Simulation summary

formula & symmetry & system & method & result \\
\hline
ScTi2Co3 & P4/mmm & (001) surface & r²SCAN & work function Φ 2.48 eV \\
HfRhSi & Pnma & dilute Co solute & PBEsol & Rh-site substitutional solution enthalpy of Co -0.83 eV; enthalpy of solution of Co substituting for Rh at the solubility limit 0.13 eV; ΔV per Co-for-Rh substitution -3.8 Å³ \\
YScAl & Cmcm & - & r2SCAN+rVV10 & volume 23.8 Å3/atom \\
Pd$_{4}$Pt$_{4}$Cd & I4/mmm & (301) slab & RPBE & C adsorption energy (RPBE) 1.845 eV; energy of adsorption of CH$_{3}$ (GGA-RPBE) 0.64 eV; C adsorption energy minus CH$_{3}$ adsorption energy (RPBE) 1.21 eV \\